Ag7 Au2 In2 Sn1 (Amm2, No. 38)
functional: GGA-PBEsol
D_calc: 11.28 g/cm3
average nearest-neighbor distance: 2.874 angstrom
lattice parameter a: 9.328 angstrom
b-axis lattice constant: 3.046 angstrom
unit-cell edge length c: 15.51 angstrom
average bond length from Sn to its 12 closest atoms: 3.003 angstrom

Al2 Ga1 P3 (Cmc2_1, No. 36)
functional: GGA-PBE
D_calc: 2.873 g/cm3
average nearest-neighbor distance: 2.380 angstrom
lattice parameter a: 11.65 angstrom
b-axis lattice constant: 6.727 angstrom
unit-cell edge length c: 6.387 angstrom
average bond length from Ga to its 4 closest atoms: 2.388 angstrom

Mo1 O8 Ta1 V2 (Cm, No. 8)
functional: GGA-PBE
D_calc: 5.494 g/cm3
average nearest-neighbor distance: 1.897 angstrom
lattice parameter a: 12.41 angstrom
b-axis lattice constant: 3.853 angstrom
unit-cell edge length c: 6.689 angstrom
conventional unit-cell parameter β: 106.8 degrees

Fe2W2Ni (Cmmm)
functional: GGA-PBEsol
D_calc: 14.53 g/cm3
average nearest-neighbor distance: 2.528 angstrom
lattice parameter a: 3.634 angstrom
b-axis lattice constant: 19.20 angstrom
unit-cell edge length c: 3.526 angstrom
average bond length from Fe to its 8 closest atoms: 2.558 angstrom

Ga2TeS (Pmn21)
functional: GGA-PBE
D_calc: 4.329 g/cm3
average nearest-neighbor distance: 2.434 angstrom
lattice parameter a: 3.987 angstrom
b-axis lattice constant: 6.191 angstrom
unit-cell edge length c: 9.297 angstrom
average bond length from Te to its 3 closest atoms: 2.671 angstrom

Bi4Sb4Te11Se (Pm)
functional: PBE+D3(BJ)
D_calc: 7.261 g/cm3
average nearest-neighbor distance: 3.033 angstrom
lattice parameter a: 7.461 angstrom
b-axis lattice constant: 4.307 angstrom
unit-cell edge length c: 20.12 angstrom
conventional unit-cell parameter β: 97.16 degrees

Ag3 Pd1 (Pm-3m, No. 221)
functional: GGA-PBEsol
D_calc: 11.13 g/cm3
average nearest-neighbor distance: 2.831 angstrom
lattice parameter a: 4.003 angstrom
average bond length from Ag to its 12 closest atoms: 2.831 angstrom
average bond length from Pd to its 12 closest atoms: 2.831 angstrom

HfSi3O8 (C2)
functional: GGA-PBEsol
D_calc: 3.017 g/cm3
average nearest-neighbor distance: 1.646 angstrom
average bond length from Hf to its 4 closest atoms: 1.935 angstrom

HfIr3CoRh2As4 (Pm)
functional: GGA-PBE
D_calc: 12.88 g/cm3
average nearest-neighbor distance: 2.454 angstrom
lattice parameter a: 7.234 angstrom
b-axis lattice constant: 3.717 angstrom
unit-cell edge length c: 7.267 angstrom
conventional unit-cell parameter β: 119.5 degrees

Pb2LaNbS5O (Pmm2)
functional: GGA-PBEsol
D_calc: 5.412 g/cm3
average nearest-neighbor distance: 2.448 angstrom
lattice parameter a: 3.958 angstrom
b-axis lattice constant: 8.924 angstrom
unit-cell edge length c: 7.145 angstrom
mean nearest-neighbour (NN) separation for oxygen: 1.979 angstrom

Al1 As5 Ga4 (Imm2, No. 44)
functional: r²SCAN
D_calc: 4.960 g/cm3
average nearest-neighbor distance: 2.453 angstrom
lattice parameter a: 4.012 angstrom
b-axis lattice constant: 20.04 angstrom
unit-cell edge length c: 5.666 angstrom
average bond length from As to its 4 closest atoms: 2.455 angstrom

Pb1 S1 Se1 Ta1 (P31m, No. 157)
functional: LDA
D_calc: 9.446 g/cm3
average nearest-neighbor distance: 2.582 angstrom
lattice parameter a: 5.792 angstrom
unit-cell edge length c: 9.061 angstrom
average bond length from Se to its 3 closest atoms: 2.570 angstrom
average bond length from S to its 3 closest atoms: 2.444 angstrom

Hg3 S1 Se3 Te2 Zn3 (P31m, No. 157)
functional: GGA-PBE
D_calc: 6.477 g/cm3
average nearest-neighbor distance: 2.557 angstrom
lattice parameter a: 7.417 angstrom
unit-cell edge length c: 7.114 angstrom
average bond length from S to its 4 closest atoms: 2.527 angstrom
average bond length from Te to its 4 closest atoms: 2.771 angstrom

Na4Pd3AuPb4 (C222)
functional: GGA-PBEsol
D_calc: 8.890 g/cm3
average nearest-neighbor distance: 2.879 angstrom
lattice parameter a: 9.221 angstrom
b-axis lattice constant: 10.33 angstrom
unit-cell edge length c: 5.637 angstrom
average bond length from Au to its 10 closest atoms: 2.945 angstrom

Ge1 O12 Si4 Sn1 (C2, No. 5)
functional: GGA-PBE
D_calc: 3.214 g/cm3
average nearest-neighbor distance: 1.666 angstrom
lattice parameter a: 14.42 angstrom
b-axis lattice constant: 4.979 angstrom
unit-cell edge length c: 9.107 angstrom
conventional unit-cell parameter β: 128.5 degrees

C1 N2 Nb1 Ta2 (Amm2, No. 38)
functional: GGA-PBE
D_calc: 11.63 g/cm3
average nearest-neighbor distance: 2.105 angstrom
lattice parameter a: 2.929 angstrom
b-axis lattice constant: 9.229 angstrom
unit-cell edge length c: 5.226 angstrom
average bond length from Ta to its 3 closest atoms: 2.187 angstrom

C4 Si3 W1 (P-43m, No. 215)
functional: GGA-PBEsol
D_calc: 5.853 g/cm3
average nearest-neighbor distance: 1.928 angstrom
lattice parameter a: 4.476 angstrom
average bond length from Si to its 4 closest atoms: 1.917 angstrom
average bond length from W to its 4 closest atoms: 2.007 angstrom

Hg4TeSe3 (P-43m)
functional: GGA-PBE
D_calc: 7.505 g/cm3
average nearest-neighbor distance: 2.744 angstrom
lattice parameter a: 6.368 angstrom
average bond length from Se to its 4 closest atoms: 2.730 angstrom
average bond length from Te to its 4 closest atoms: 2.843 angstrom

As1 In4 Sb3 (I-42m, No. 121)
functional: GGA-PBE
D_calc: 6.889 g/cm3
average nearest-neighbor distance: 2.950 angstrom
lattice parameter a: 8.235 angstrom
unit-cell edge length c: 6.394 angstrom
average bond length from Sb to its 6 closest atoms: 3.113 angstrom
average bond length from As to its 6 closest atoms: 2.983 angstrom

Al1 Ga4 N1 P4 (Cm, No. 8)
functional: GGA-PBE
D_calc: 3.928 g/cm3
average nearest-neighbor distance: 2.224 angstrom
lattice parameter a: 19.62 angstrom
b-axis lattice constant: 3.765 angstrom
unit-cell edge length c: 5.271 angstrom
conventional unit-cell parameter β: 105.6 degrees

H1 O1 Y1 (P4/nmm, No. 129)
functional: GGA-PBE
D_calc: 4.640 g/cm3
average nearest-neighbor distance: 2.280 angstrom
lattice parameter a: 7.549 angstrom
unit-cell edge length c: 5.321 angstrom
average bond length from Y to its 8 closest atoms: 2.316 angstrom

willemite-II silicon nitride
functional: GGA-PBE
D_calc: 3.412 g/cm3
average nearest-neighbor distance: 1.756 angstrom
lattice parameter a: 6.488 angstrom
average bond length from Si to its 4 closest atoms: 1.756 angstrom
experimental value: Si3N4 (phase not stated): density = 3.2 g/cm³

Nb1 O8 Ta1 Ti2 (Pm, No. 6)
functional: GGA-PBEsol
D_calc: 6.227 g/cm3
average nearest-neighbor distance: 1.968 angstrom
lattice parameter a: 4.727 angstrom
b-axis lattice constant: 2.962 angstrom
unit-cell edge length c: 9.476 angstrom
conventional unit-cell parameter β: 90.04 degrees

As2 Ca3 O8 (R-3m, No. 166)
functional: r²SCAN
D_calc: 4.019 g/cm3
average nearest-neighbor distance: 1.830 angstrom
lattice parameter a: 5.492 angstrom
unit-cell edge length c: 18.89 angstrom
average bond length from As to its 4 closest atoms: 1.693 angstrom
experimental value: As2 Ca3 O8 (phase not stated): density = 3.62 g/cm³ (298 K, amorphous powder)

Be4 S3 Se1 (P-43m, No. 215)
functional: GGA-PBE
D_calc: 2.889 g/cm3
average nearest-neighbor distance: 2.135 angstrom
lattice parameter a: 4.951 angstrom
average bond length from Se to its 4 closest atoms: 2.202 angstrom
average bond length from S to its 4 closest atoms: 2.125 angstrom

Mg3 O6 W1 (P2_1/c, No. 14)
functional: r²SCAN
D_calc: 5.748 g/cm3
average nearest-neighbor distance: 1.954 angstrom
lattice parameter a: 5.096 angstrom
b-axis lattice constant: 5.295 angstrom
unit-cell edge length c: 9.091 angstrom
conventional unit-cell parameter β: 123.8 degrees

La4Al3GaO12 (R-3)
functional: GGA-PBEsol
D_calc: 6.756 g/cm3
average nearest-neighbor distance: 2.016 angstrom
lattice parameter a: 5.399 angstrom
unit-cell edge length c: 26.24 angstrom
average bond length from Ga to its 6 closest atoms: 1.963 angstrom
average bond length from Al to its 6 closest atoms: 1.905 angstrom

Al3 As1 In1 P2 Sb1 (Pmm2, No. 25)
functional: GGA-PBE
D_calc: 3.771 g/cm3
average nearest-neighbor distance: 2.475 angstrom
lattice parameter a: 4.125 angstrom
b-axis lattice constant: 8.277 angstrom
unit-cell edge length c: 5.860 angstrom
average bond length from In to its 4 closest atoms: 2.626 angstrom

Al2AsP (P4/mmm)
functional: GGA-PBEsol
D_calc: 3.898 g/cm3
average nearest-neighbor distance: 2.571 angstrom
average bond length from As to its 6 closest atoms: 2.573 angstrom
average bond length from P to its 6 closest atoms: 2.573 angstrom

MgZnGa3AlO8 (R3m)
functional: GGA-PBEsol
D_calc: 5.279 g/cm3
average nearest-neighbor distance: 1.951 angstrom
lattice parameter a: 5.883 angstrom
unit-cell edge length c: 14.29 angstrom
average bond length from Zn to its 4 closest atoms: 1.970 angstrom
average bond length from Mg to its 4 closest atoms: 1.966 angstrom

Mo4 S3 Se5 (Pm, No. 6)
functional: rev-vdW-DF2
D_calc: 6.192 g/cm3
average nearest-neighbor distance: 2.462 angstrom
lattice parameter a: 5.627 angstrom
b-axis lattice constant: 3.251 angstrom
unit-cell edge length c: 12.82 angstrom
conventional unit-cell parameter β: 90.46 degrees

GeCSi10 (Cm)
functional: LDA
D_calc: 2.807 g/cm3
average nearest-neighbor distance: 2.190 angstrom
lattice parameter a: 13.79 angstrom
b-axis lattice constant: 3.687 angstrom
unit-cell edge length c: 8.865 angstrom
conventional unit-cell parameter β: 106.3 degrees